First-principles data

## GaLaZn2 (Amm2, orthorhombic)
r²SCAN results
mean net atomic charge of La from Bader analysis: 1.35 e
mean net atomic charge of Zn from Bader analysis: -0.38 e
mean net atomic charge of Ga from Bader analysis: -0.58 e

## F6Ga2Zr (C2/m, monoclinic)
r²SCAN+rVV10 results
mean net atomic charge of Ga from Bader analysis: 0.87 e
mean net atomic charge of Zr from Bader analysis: 2.89 e
mean net atomic charge of F from Bader analysis: -0.77 e

## GaRh2Sn (P4/mmm, tetragonal)
r²SCAN results
mean net atomic charge of Rh from Bader analysis: -0.63 e
mean net atomic charge of Ga from Bader analysis: 0.62 e
mean net atomic charge of Sn from Bader analysis: 0.64 e

## wurtzite cobaltous oxide (P6_3mc, hexagonal)
r²SCAN+U results
mean net atomic charge of Co from Bader analysis: 1.31 e
mean net atomic charge of O from Bader analysis: -1.31 e

## Fe2Pd8V (C2/m, monoclinic)
r²SCAN results
mean net atomic charge of V from Bader analysis: 1.26 e
mean net atomic charge of Fe from Bader analysis: 0.78 e
mean net atomic charge of Pd from Bader analysis: -0.35 e

## Bi2SeY3 (Immm, orthorhombic)
r²SCAN+rVV10 results
mean net atomic charge of Y from Bader analysis: 1.71 e
mean net atomic charge of Bi from Bader analysis: -1.77 e
mean net atomic charge of Se from Bader analysis: -1.58 e

## CsZnTiOF5 (Imma)
r²SCAN results
mean net atomic charge of Cs from Bader analysis: 0.95 e
mean net atomic charge of Zn from Bader analysis: 1.54 e
mean net atomic charge of Ti from Bader analysis: 2.46 e
mean net atomic charge of O from Bader analysis: -1.14 e
mean net atomic charge of F from Bader analysis: -0.76 e

## NbIr (P4/mmm)
r²SCAN results
mean net atomic charge of Nb from Bader analysis: 1.23 e
mean net atomic charge of Ir from Bader analysis: -1.23 e